{"compound": "fluorinated m-HfO2(-111) with 18.3 F/nm²", "system": "top Hf atom (originally bonded to already come out onto the surface, 6.3 Å from its site, and has 6 F) carrying 4 C2H5 (the surface has 4 F fewer), surface: rebuilt, cell area: 1.31 nm²", "method": "r²SCAN+rVV10", "remark": "includes a rearrangement of the surface; the surface has many rebuilt forms, and lower ones may exist; the surface is metastable, as it has a lower form", "Bader partial charge on the hafnium atom [e]": 2.27, "Σq_Bader over the ligands [e]": -2.15, "outward relaxation of the Hf atom [Å]": 1.00, "shortest hafnium–surface bond length [Å]": 2.49, "number of bonds still linking the Hf atom to the surface": 1}
{"compound": "amorphous HfOF2", "system": "top Hf atom (originally bonded to 6 F) carrying 2 Br (the surface has 2 F fewer), 1.39 nm² cell", "method": "r²SCAN+rVV10", "remark": "one site of one small amorphous model", "Bader partial charge on the hafnium atom [e]": 2.66, "Σq_Bader over the ligands [e]": -1.16, "outward relaxation of the Hf atom [Å]": -0.11, "shortest hafnium–surface bond length [Å]": 1.98, "number of bonds still linking the Hf atom to the surface": 4}